Simulation summary

a-SiO2 functionalized with OH at 4.1 groups/nm², Co atom (in a molecule with no bond to the surface; bonded to 5 C and Co; one of 2 alike) of intact adsorbed dicobalt hexacarbonyl tert-butylacetylene, coverage 0.69 per nm²
functional: r2SCAN ΔSCF on r2SCAN+rVV10 geometries
remark: not checked against measurements; one small patch, and a learned potential made the glass; the surface is metastable, as it has a lower form; less sure for a transition metal in a compound
initial-state part of the Co 2p3/2 shift (relative to Co bonded to 5 C and Co in gaseous CCTBA): -0.02 eV